Computed values

r2SCAN gives Ni2SiGe [Fm-3m, no. 225] a V/N of 11.8 Å^3/atom.
PET-OMAD-S (machine-learned potential) predicts that ZnSiSb2 [Pna21] has a V/N of 27.0 Å^3/atom.
PBEsol gives HfFeRhAl [F-43m] a ν (Hill average) of 0.270, a longitudinal wave speed c_L in a polycrystal of 5.715 km s⁻¹, a transverse elastic wave velocity in the polycrystal of 3.206 km s⁻¹ and a θ_D^el of 439.9 K.
LDA gives Rh4Fe [R-3m] (at 8 GPa) a density of states within about 0.2 eV of the Fermi energy of 1.279 states/eV per atom, a near-E_F spin polarization of -0.27 % and a largest local spin magnetic moment μ_spin of 2.358 μ_B.